Simulation summary

DFT-r2SCAN predicts that the (100) surface of BaZrN2 (space group P4/nmm) (8.3 Å film) has a CBM depth below vacuum of 1.0 eV.

HSE12 predicts that the (100) surface of Al3PAs2 (space group Cmc21) (11.9 Å film) has a CBM depth below vacuum of 3.6 eV.

DFT-r2SCAN predicts that the (100) facet of Ba$_{2}$HgAsBi (space group Cmc2$_{1}$, no. 36) (4.8 Å film) has a CBM depth below vacuum of 1.7 eV.

r2SCAN+D3(BJ)-ATM predicts that V$_\text{S}^{0}$ (site 2 of 2) in a sheet of ZrS$_{2}$Br$_{2}$ (30-atom cell) (remark: doubtful) has a CBM depth below vacuum of 4.5 eV.

SCAN gives the (001) facet of RbO$_{4}$I (space group I4$_{1}$/a, no. 88) (9.7 Å film) a CBM depth below vacuum of 4.7 eV.

WC predicts that the (100) facet of ScZrTaO$_{6}$ (space group P4$_{2}$nm, no. 102) (9.6 Å film) has a CBM depth below vacuum of 4.0 eV.

HISS gives the (010) facet of AgOF (space group C2/m, no. 12) (9.6 Å film) (remark: doubtful: the cells may be in different spin or electronic states, so their differences needn't come from the stated change) a CBM depth below vacuum of 5.5 eV.

DFT-PBEsol predicts that the (100) surface of Tl2MnSnTe4 (space group I-42m) (8.4 Å film) (remark: not the ground state) has a CBM depth below vacuum of 4.5 eV.

LDA+U predicts that a 2D slab of LiCrBr$_{4}$ (space group P2/m, no. 10) (1 layer) has a CBM depth below vacuum of 5.7 eV.

MS-PBEl predicts that the (11$\bar{2}$0) facet of CaPdSeO$_{6}$ (space group P312, no. 149) (5.0 Å film) has a CBM depth below vacuum of 5.4 eV.

DFT-HSE06 gives a sheet of Mo4Te5Se2S (remark: doubtful) a CBM depth below vacuum of 3.6 eV.

HISS gives a 2D slab of HgPtCl$_{6}$ (space group C2/m, no. 12) (1 layer) a CBM depth below vacuum of 5.2 eV.

r2SCAN+D4 predicts that the (11-20) surface of Cs3F2Cl (space group P-3m1) (11.0 Å film) has a CBM depth below vacuum of 0.6 eV.

optB88-vdW predicts that the (010) facet of ZnSiO$_{3}$ (space group Pnc2, no. 30) (14.4 Å film) has a CBM depth below vacuum of 3.8 eV.

BLYP gives the (100) surface of YAsO (space group Imm2) (3.9 Å film) a CBM depth below vacuum of 3.3 eV.

DFT-r2SCAN gives the (100) surface of ScTaCo2Bi2 (space group Pmn21) (4.3 Å film) a CBM depth below vacuum of 3.8 eV.

HISS+SOC predicts that the (010) facet of Ga$_{3}$AlN$_{2}$As$_{2}$ (space group Cm, no. 8) (8.9 Å film) (remark: doubtful: this k-mesh is coarse for a metal) has a CBM depth below vacuum of 3.9 eV.

HSEsol predicts that a 2D slab of Mg$_{2}$BrI$_{3}$ (space group Pm, no. 6) (3 layers) has a CBM depth below vacuum of 2.5 eV.

DFT-HSE06 predicts that the (110) facet of In$_{2}$TeS (space group Pmn2$_{1}$, no. 31) (9.4 Å film) has a CBM depth below vacuum of 3.9 eV.

DFT-PBEsol predicts that the (11$\bar{2}$0) facet of CsScS$_{2}$ (space group R3m, no. 160) (13.4 Å film) has a CBM depth below vacuum of 2.2 eV.

rVV10 gives a 2D slab of ZrS$_{2}$ (space group R$\bar{3}$m, no. 166) (5 layers) a CBM depth below vacuum of 5.6 eV.

OFR2 predicts that the (100) surface of Mg2HgZnS4 (space group I-42m) (14.2 Å film) has a CBM depth below vacuum of 3.9 eV.

DFT (LDA) predicts that the (100) surface of Sr2HfSnO6 (space group I4/m) (5.7 Å film) has a CBM depth below vacuum of 2.4 eV.

rVV10 predicts that a sheet of SnTeS4 (space group P2/m) (1 layer) has a CBM depth below vacuum of 5.4 eV.

HSE06+D3 gives a sheet of TeAsI (space group P21/m) (3 layers) a CBM depth below vacuum of 4.3 eV.

DFT-HSE06 predicts that the (100) facet of ScIn$_{4}$N$_{5}$ (space group I4/m, no. 87) (7.3 Å film) (remark: doubtful: the cells may differ in a second way, such as a distortion that only some of them made, so their differences needn't come from the stated change) has a CBM depth below vacuum of 4.1 eV.

DFT-PBEsol gives a neutral Cl vacancy (next to 1 Mg and 2 Mn) in a sheet of Mg2MnCl6 (27-atom cell) a CBM depth below vacuum of 4.1 eV.

HSE06+D3(BJ) gives a sheet of ZrSnSSe3 (space group Pmn21) (2 layers) (remark: doubtful: this k-mesh is coarse for a metal) a CBM depth below vacuum of 6.0 eV.

DFT-HSE06 predicts that the (100) facet of CaHOF (space group Pmn2$_{1}$, no. 31) (8.8 Å film) has a CBM depth below vacuum of 1.1 eV.

DFT-r2SCAN gives the (100) surface of Cu2CdGeS4 (space group I-42m) (8.2 Å film) a CBM depth below vacuum of 5.1 eV.

DFT-r2SCAN gives Se$_\text{S}^{0}$ in a sheet of Pb$_{3}$CdSSe$_{3}$ (32-atom cell) (remark: doubtful) a CBM depth below vacuum of 3.3 eV.

r2SCAN+D4 gives the (11$\bar{2}$0) facet of CsBiSTe (space group R3m, no. 160) (10.9 Å film) a CBM depth below vacuum of 2.6 eV.